[LDA] WCuAl2 (I4/mmm): DOS near EF (about ±0.2 eV) = 0.899 states/eV per atom, average electron speed at the Fermi level = 2.439 10⁵ m/s
[HSE06] Pt2Pd3 (I4/mmm), +1% biaxial strain in the (110) plane: DOS near EF (about ±0.2 eV) = 1.323 states/eV per atom, E(ε) − E(0) = 0.727 meV per atom, average in-plane stress (tensile positive) = 0.749 GPa